DFT results

DFT-r2SCAN run on Co7Be3B8 in P6/mmm finished: ΔHf = -0.22 eV per atom
r2SCAN+rVV10 run on BiCuP2Se6 in No. 163 finished: volumetric mass density = 5.45 g/cm3, energy relative to competing phases = 18 meV per atom, E_coh = 3.21 eV per atom
r2SCAN+rVV10 run on Tl2MnO4 in No. 12 finished: volumetric mass density = 7.78 g/cm3, E_coh = 4.04 eV per atom
DFT-PBE run on Cs2SCl4 in No. 123 finished: V/N = 39.3 A^3/atom